Calculated properties

Calculations on rocksalt-structured GaN with 25% of its cation sites taken by Zn and 25% by Ti (zero external stress, random alloy modelled by one Ga₂₄Zn₁₂Ti₁₂N₄₈ SQS) with r2SCAN+rVV10 (remark: this method missed its lab check) yield an energy relative to the wurtzite phase of 445.7 meV per formula unit.
With r2SCAN+rVV10, we obtain for zinc blende AlN with B on 12.5% of the cation sites (stress-free, one quasi-random Al42B6N48 cell) (remark: not checked against measurements) an energy relative to the wurtzite phase of 39.4 meV per formula unit.
Calculations on rock salt GaN with Ca on 8.33% of the cation sites and Zr on 8.33% of the cation sites (stress-free, one quasi-random Ga40Ca4Zr4N48 cell) with LDA (remark: the same calculation in r2SCAN+rVV10 missed its lab check) yield an energy relative to the wurtzite phase of 570.4 meV per formula unit.
Calculations on zinc blende AlN with Y on 8.33% of the cation sites (stress-free, one quasi-random Al44Y4N48 cell) with HSE06 on r2SCAN+rVV10 geometries (remark: not checked against measurements) yield an energy relative to the wurtzite phase of 71.5 meV per formula unit.
Calculations on GaN:Be,O (rock salt, Be cation fraction 8.33%, O anion fraction 8.33%) (zero external stress, random alloy modelled by one Ga₄₄Be₄N₄₄O₄ SQS) with PBEsol (remark: the same calculation in r2SCAN+rVV10 missed its lab check) yield an energy relative to the wurtzite phase of 802.4 meV per formula unit.
Calculations on cubic zinc-blende AlN with 4.17% of the cations substituted by Be and 4.17% by Hf (zero external stress, random alloy modelled by one Al₄₄Be₂Hf₂N₄₈ SQS) with r²SCAN (remark: not checked against measurements) yield an energy relative to the wurtzite phase of 62.2 meV per formula unit.
With HSE06 on r2SCAN+rVV10 geometries, we obtain for layered hexagonal Al₀.₆₇Sc₀.₃₃N alloyed with Mg and Hf (8.33% and 8.33% of the cation sublattice, respectively), flat layers imposed (zero external stress, random alloy modelled by one Al₂₄Sc₁₆Hf₄Mg₄N₄₈ SQS) (remark: not checked against measurements) an energy relative to the wurtzite phase of 20.8 meV per formula unit.
Calculations on cubic rocksalt (B1) ZnO with 16.7% cadmium substitution on the cation sublattice (zero external stress, random alloy modelled by one Zn₄₀Cd₈O₄₈ SQS) with r²SCAN (remark: the same calculation in r2SCAN+rVV10 missed its lab check) yield an energy relative to the wurtzite phase of 184.8 meV per formula unit.